Compound	Case	Theory	Remark	Apparent activation energy relative to the separated neutral site and gas-phase HF [eV]	EFS relative to neutral site + HF(g) [eV]
O vacancy near the interface of SiO2 on Si0.75Ge0.25(001) at the in-plane lattice constant of Si	5.7 Å into the amorphous SiO2 from interface 1, total charge 0, reaction: Si-Si + HF → Si-F + H-Si	r²SCAN	one path at one site in one model; not checked against measurements	1.16	-2.60